DFT results

1. Si3N4 on the polar faces of Al0.25Ga0.75N, Al atom (bonded to 3 N at 1.86 to 1.90 Å and 1 Se at 2.38 Å; bonded to the added Se; 1.0 Å into the Al0.25Ga0.75N from the interface at the metal face (0001) of Al0.25Ga0.75N) at an N dangling bond (backed by two Si and one Al) with Se in place of the N (charge +2; 1.4 Å into the amorphous Si3N4 from the interface at the metal face (0001) of Al0.25Ga0.75N) in a stack: HSE06 (remark: one small model of the interface; includes a wider rearrangement of the stack; its carriers may lie in a trap of the stack's own; a bond of the stack has broken) intrinsic-atomic-orbital (IAO) charge of Al (ground state) 0.96 e
2. SiC in P63mc, interstitial He at the Si core of the basal 90° Shockley partial, 4H polytype, Burgers vector 1/3⟨1-100⟩, line along ⟨11-20⟩, glide plane (0001), core structure: glide set, with the single-period reconstruction, one defect per 12.3 Å of line: r2SCAN (remark: this method missed its lab check in Si; the clean core has a lower form, which was corrected for) binding energy to the dislocation (positive if they attract, charge 0) 0.61 eV